Computed values

When a complex of Zr incorporated on the Al sublattice and Ge incorporated on the Al sublattice (Zr$_{\mathrm{Al}}$–Ge$_{\mathrm{Al}}$) in alpha-aluminum(III) oxide [R-3c] (charge +1, spin 1/2, about C3 symmetry, nucleus: Al with 6 O at 1.82 to 2.06 Å, 2.92 Å from the atom with the most spin, mean of 3 alike) is calculated with r2SCAN on HSE06 geometries (remark: this charge is never the stable one), the ²⁷Al C$_{Q}$ is -3.68 MHz and the Voronoi spin population of the atom is -0.001 electrons. When W substituting for Ga, with H added, near the a-Al$_{2}$O$_{3}$/a-InGa$_{3}$Zn$_{2}$O$_{8}$ interface (6.4 Å deep in a-InGa$_{3}$Zn$_{2}$O$_{8}$, measured from interface 1) is calculated with HSE06 (remark: one site in one model), the total spin magnetization in charge state +4 is 0.00 Bohr magnetons. We ran r2SCAN on an O atom (bonded to 1 In, 1 Ga and 1 Zn at 1.81 to 2.10 Å) in amorphous phase of In-Ga-Zn-O with 2:1:1 cation stoichiometry (defect-free quenched configuration #8) (remark: such values missed their lab check; a learned potential made the glass) and found that its ¹⁷O quadrupolar coupling constant C_Q is 5.20 MHz and its electric field gradient asymmetry parameter is 0.75. When RhCl(PF3)2(ads) on NH-precovered Rh(211) with a NH areal density of 7.9 × 10^14 cm⁻² (1.78 nm² surface supercell) is calculated with optB88-vdW//rev-vdW-DF2 (remark: the same calculation in rev-vdW-DF2 missed its lab check on clean surfaces; an adsorbed state may be short-lived; it may split as it lands), the adsorption energy (negative values indicate binding) is -2.67 eV. When P incorporated on the N sublattice (P$_{\mathrm{N}}$) in 2H-aluminium nitride (net spin moment: 0 μB for charge +2, 1 μB for charge +1, metastable defect configuration for charge +2) is calculated with HSE06 + one-dimensional multiphonon theory (remark: a lower electronic state was found; one vibration describes it poorly; other routes probably dominate; such values missed their lab check badly, and real capture can be far faster), the σ$_{n}$(T = 300 K) for direct multiphonon capture of an electron at a defect of charge +2 is 4.1e-22 cm², the σ$_{n}$(T = 150 K) for direct multiphonon capture of an electron at a defect of charge +2 is 3.1e-22 cm², the σ$_{n}$(T = 450 K) for direct multiphonon capture of an electron at a defect of charge +2 is 9.9e-22 cm², the electron capture coefficient C$_{n}$ at 300 K by direct multiphonon capture, initial charge state +2 is 8.7e-15 cm³/s and the thermal activation energy of σ$_{n}$ near 300 K, electron capture at q = +2 is 0.04 eV. We ran r2SCAN on a complex of an O monovacancy and Y incorporated on the Zr sublattice (V$_{\mathrm{O}}$–Y$_{\mathrm{Zr}}$) in hafnium zirconate [Pc] (1Hf+2Zr-coordinated O site (mean 2.11 Å), net spin polarization 0 μB in the +1 charge state and 1 μB in the 0 charge state) (remark: such energies were too low in their lab check) and found that its vertical emission energy for radiative electron capture at charge state +1 is 0.30 eV and its vertical absorption energy for exciting an electron from the defect at charge 0 to the conduction band is 2.50 eV. We ran r2SCAN on r2SCAN+rVV10 geometries on a surface O atom (bonded to 3 Ti, and to Zn of the adsorbate; 0.1 Å below the adsorbate-free surface's top heavy atom; one of 3 alike) beside the adsorbed product of the step O-H* + ZnEt2 → O-ZnEt* + C2H6 on O-terminated TiN(111) (1 ML of O on the sites of the next N layer, with H on one third of the O atoms) (θ = 1.08 nm⁻²) (remark: an idealized termination; the product may have lower forms) and found that its Bader atomic charge q(O) in the electronic ground state is -1.27 e, its O Bader charge (core-hole state, incl. hole charge) is -0.83 e and its spread of the O 1s initial-state shifts across like atoms (highest minus lowest) is 0.16 eV. We ran r2SCAN on a Zn atom (bonded to 5 O; 2.51 Å from the defect) at an O vacancy holding one H (charge +1; as H on metal; the missing O was bonded to 1 In, 2 Ga and 1 Zn; nearest metals Ga at 1.9 Å, In at 2.4 Å, Zn at 2.5 Å, Ga at 2.6 Å and Ga at 3.5 Å) in amorphous phase of In-Ga-Zn-O with 3:2:1 cation stoichiometry (remark: not checked against measurements; a learned potential made the glass; without the cell's charged background, about 0.2 eV higher per unit of positive charge; with the core hole its sign may differ) and found that its initial-state ΔBE(Zn 1s) vs. the Zn mean in the defect-free film is 0.42 eV and its initial-state ΔBE(Zn 1s) vs. the same atom without the defect is 0.17 eV. We ran HSE06 (partly with r2SCAN force constants) + T-matrix and Boltzmann transport on Pd incorporated on the Si sublattice (Pd$_{\mathrm{Si}}$) in 4H-carborundum (4H structure, h site of the Si sublattice, defect charge +2, 1 × 10^20 defects per cm³, scattering by free carriers omitted) (remark: the same calculation in r2SCAN missed its lab check on dopants that give free carriers; from a small supercell, whose images affect the defect strongly) and found that its mean phonon-defect scattering rate at 2 THz (mass perturbation only) is 0.70 ns⁻¹, its mean phonon-defect scattering rate at 3 THz (mass perturbation only) is 5.1 ns⁻¹, its mean phonon-defect scattering rate at 4 THz (mass perturbation only) is 31 ns⁻¹, its mean phonon-defect scattering rate at 6 THz (mass perturbation only) is 360 ns⁻¹, its mean phonon-defect scattering rate at 8 THz (mass perturbation only) is 86 ns⁻¹ and its mean phonon-defect scattering rate at 12 THz (mass perturbation only) is 64 ns⁻¹. When the aqueous conversion of [Ce(HSO4)(H2O)7]³⁺ (dodecahedral, singlet, ligand bound by 1 sulfuryl O, protonated at sulfuryl O) to [Ce(HSO4)(H2O)7]³⁺ (square antiprismatic, singlet, ligand bound by 1 sulfuryl O, protonated at sulfuryl O) (ligand, in any protonation state: sulfate) is calculated with ωB97M-V/SMD//B3LYP-D4 with 12 explicit outer waters and a learned potential's vibrations (remark: not checked against measurements; unsure by about 10 kJ/mol), the standard Gibbs energy change at 25 °C is 8.0 kJ mol⁻¹. We ran r2SCAN+rVV10 on polar orthorhombic Hf$_{0.5}$Zr$_{0.5}$O$_{2}$ (Pca2₁) with C on 3.12% of anion sites, charge-compensated by vacancies on 3.12% of O sites (relaxed lattice parameters and positions (zero stress), one Hf$_{16}$Zr$_{16}$C$_{2}$O$_{60}$ SQS, no configurational averaging) and found that its ECN(Hf) is 6.6, its mean interatomic distance from Hf to its bonded neighbors is 2.131 Å, its ECN(Zr) is 6.6, its mean interatomic distance from Zr to its bonded neighbors is 2.150 Å, its ECN(C) is 3.9 and its mean interatomic distance from C to its bonded neighbors is 2.167 Å. When Sb incorporated on the C sublattice (Sb$_{\mathrm{C}}$) in ditantalum carbide [P-3m1] is calculated with r2SCAN (remark: not checked against measurements), the solution energy of Sb relative to bulk Sb and diamond is 9.15 eV.